## reaction Ru(EtCp)2* → Ru(EtCp)* + (EtCp)* on Ru(0001) precovered with 7.5 O per nm², A = 1.59 nm²
harmonic transition-state theory on RPBE//rev-vdW-DF2 results
remark: DFT didn't follow the whole path; may be too fast, as any rise to the separated fragments isn't counted; the reactant is unbound in this method, so this means little
log10 of the forward rate constant in s⁻¹ at 200 °C: -5.2
log10 of the forward rate constant in s⁻¹ at 300 °C: -2.0
log10 of the forward rate constant in s⁻¹ at 400 °C: 0.3

## the reaction HCOOH* → COOH* + H* on Mo(110) precovered with 2.3 (Cp) per nm², 1.75 nm² cell
harmonic transition-state theory on optB88-vdW//rev-vdW-DF2 results
remark: the same calculation in rev-vdW-DF2 missed its lab check on clean surfaces' barriers
log10 of the forward rate constant in s⁻¹ at 200 °C: 10.5
log10 of the forward rate constant in s⁻¹ at 300 °C: 11.0
log10 of the forward rate constant in s⁻¹ at 400 °C: 11.4
log10(k_rev/s⁻¹) at 300 °C, per site at unit coverages: 5.1